Q: What does scalar-relativistic MP2 give for an isolated pair of neutral Tc and W atoms (lowest electronic state found, relative to the separate atoms) (remark: not checked against measurements; lacks spin-orbit coupling, which matters here)?
A: The interatomic potential energy U(r) at r = 1.1 Å is 126.5 eV, the interatomic potential energy U(r) at r = 1.2 Å is 71.06 eV, the interatomic potential energy U(r) at r = 1.3 Å is 38.19 eV and the interatomic potential energy U(r) at r = 2 Å is -3.103 eV.